Calculations on NbPt6Zn in P4/mmm with DFT (r2SCAN) yield a lightness in the CIE L*a*b* color space of 82, an a* coordinate in CIELAB color space of -2, a b* coordinate in CIELAB colour space of -4 and a C* (CIELAB color) of 5.

Calculations on orthorhombic AlGa6Zn in #38 with DFT (r2SCAN) yield a lightness in the CIE L*a*b* color space of 93, an a* coordinate in CIELAB color space of -1, a b* coordinate in CIELAB colour space of -2 and a C* (CIELAB color) of 2.

With DFT (r2SCAN), we obtain for Ti6Ni7Ga16 in Fm-3m a lightness in the CIE L*a*b* color space of 79, an a* coordinate in CIELAB color space of 0.00, a b* coordinate in CIELAB colour space of 6 and a C* (CIELAB color) of 6.

With DFT (r2SCAN), we obtain for orthorhombic Sn2AuCa in #63 a lightness in the CIE L*a*b* color space of 79, an a* coordinate in CIELAB color space of 1, a b* coordinate in CIELAB colour space of -4 and a C* (CIELAB color) of 4.

With DFT (r2SCAN), we obtain for hexagonal ZnTi4PN2 in #187 a lightness in the CIE L*a*b* color space of 77, an a* coordinate in CIELAB color space of 0.00, a b* coordinate in CIELAB colour space of -2 and a C* (CIELAB color) of 2.

With DFT (r2SCAN), we obtain for tetragonal ordered CaPt2In0.5Al1.5 in #115 a lightness in the CIE L*a*b* color space of 85, an a* coordinate in CIELAB color space of -2, a b* coordinate in CIELAB colour space of 7 and a C* (CIELAB color) of 8.

With DFT (r2SCAN), we obtain for cubic FeY3Sr in #221 a lightness in the CIE L*a*b* color space of 76, an a* coordinate in CIELAB color space of 6, a b* coordinate in CIELAB colour space of -4 and a C* (CIELAB color) of 7.

With DFT (r2SCAN), we obtain for tetragonal Ni16La7 in #121 a lightness in the CIE L*a*b* color space of 78, an a* coordinate in CIELAB color space of 1, a b* coordinate in CIELAB colour space of 0.00 and a C* (CIELAB color) of 1.

With DFT (r2SCAN), we obtain for hexagonal Sn3InZr5 in #193 a lightness in the CIE L*a*b* color space of 75, an a* coordinate in CIELAB color space of 2, a b* coordinate in CIELAB colour space of 4 and a C* (CIELAB color) of 4.

Calculations on tetragonal GaMn3 in #99 with DFT (r2SCAN) yield a lightness in the CIE L*a*b* color space of 79, an a* coordinate in CIELAB color space of -1, a b* coordinate in CIELAB colour space of 4 and a C* (CIELAB color) of 4.

With DFT (r2SCAN), we obtain for Y2AuZn2 in C2/m a lightness in the CIE L*a*b* color space of 79, an a* coordinate in CIELAB color space of 0.00, a b* coordinate in CIELAB colour space of 11 and a C* (CIELAB color) of 11.

Calculations on cubic AlPdMgSc in #216 with DFT (r2SCAN) yield a lightness in the CIE L*a*b* color space of 75, an a* coordinate in CIELAB color space of 6, a b* coordinate in CIELAB colour space of 11 and a C* (CIELAB color) of 13.

Calculations on cubic GaCuLaCa in #216 with DFT (r2SCAN) yield a lightness in the CIE L*a*b* color space of 81, an a* coordinate in CIELAB color space of -4, a b* coordinate in CIELAB colour space of -3 and a C* (CIELAB color) of 5.

With DFT (r2SCAN), we obtain for monoclinic ordered NiTe0.5Se0.5 in #8 a lightness in the CIE L*a*b* color space of 82, an a* coordinate in CIELAB color space of 1, a b* coordinate in CIELAB colour space of 8 and a C* (CIELAB color) of 8.

Calculations on monoclinic ordered Ta1.5Nb1.5Pd in #12 with DFT (r2SCAN) yield a lightness in the CIE L*a*b* color space of 83, an a* coordinate in CIELAB color space of 0.00, a b* coordinate in CIELAB colour space of 4 and a C* (CIELAB color) of 4.

With DFT (r2SCAN), we obtain for Ca2Pt6Ge3 in P-62m a lightness in the CIE L*a*b* color space of 75, an a* coordinate in CIELAB color space of 1, a b* coordinate in CIELAB colour space of -3 and a C* (CIELAB color) of 3.

With DFT (r2SCAN), we obtain for Nb2WRh in P4/mmm a lightness in the CIE L*a*b* color space of 85, an a* coordinate in CIELAB color space of 1, a b* coordinate in CIELAB colour space of 4 and a C* (CIELAB color) of 4.

Calculations on monoclinic GaLaC in #12 with DFT (r2SCAN) yield a lightness in the CIE L*a*b* color space of 77, an a* coordinate in CIELAB color space of -3, a b* coordinate in CIELAB colour space of 5 and a C* (CIELAB color) of 6.

Calculations on ScCu4ZnGa2 in R-3m with DFT (r2SCAN) yield a lightness in the CIE L*a*b* color space of 76, an a* coordinate in CIELAB color space of 4, a b* coordinate in CIELAB colour space of 0.00 and a C* (CIELAB color) of 4.

Calculations on orthorhombic PtCaSi2 in #63 with DFT (r2SCAN) yield a lightness in the CIE L*a*b* color space of 67, an a* coordinate in CIELAB color space of 4, a b* coordinate in CIELAB colour space of -1 and a C* (CIELAB color) of 4.

With r2SCAN+rVV10, we obtain for tetragonal InBa4P4 in #137 a lightness in the CIE L*a*b* color space of 57, an a* coordinate in CIELAB color space of -2, a b* coordinate in CIELAB colour space of -3 and a C* (CIELAB color) of 3.

With DFT (r2SCAN), we obtain for tetragonal CuRh2Ti in #123 a lightness in the CIE L*a*b* color space of 85, an a* coordinate in CIELAB color space of -1, a b* coordinate in CIELAB colour space of -3 and a C* (CIELAB color) of 3.

Calculations on SrAg4Ga2 in P42/mnm with DFT (r2SCAN) yield a lightness in the CIE L*a*b* color space of 85, an a* coordinate in CIELAB color space of 0.00, a b* coordinate in CIELAB colour space of 2 and a C* (CIELAB color) of 2.

Calculations on tetragonal PtRh3Ca2Sb4 in #115 with DFT (r2SCAN) yield a lightness in the CIE L*a*b* color space of 73, an a* coordinate in CIELAB color space of 0.00, a b* coordinate in CIELAB colour space of 12 and a C* (CIELAB color) of 12.